Computed values

| Formula | Space group | System | Method | Remark | Result |
|---|---|---|---|---|---|
| S | #152 | - | DFT-LDA | doubtful: it relaxed to a cell whose proportions differ from the given one's by over 8% | calculated Eg^dir 1.626 eV |
| BaAl2ZrO6 | #155 | at p = 3 GPa | DFT (PBEsol) | - | mean atomic volume 10.7 Å³ per atom |
| Sc2Ge2Se2S3 | #156 | (0001) biaxial strain, ε = +0.5% | r2SCAN+rVV10 | - | calculated Eg^dir 0.999 eV |
| PdCo2MnNi4 | #115 | - | PET-OMat-S (machine-learned potential) | - | arithmetic mean of the Voigt and Reuss shear moduli 80.62 GPa; Hill Young's modulus EH 206.3 GPa; C11 222.6 GPa; C12 134.1 GPa; C13 122.8 GPa; C33 202.7 GPa |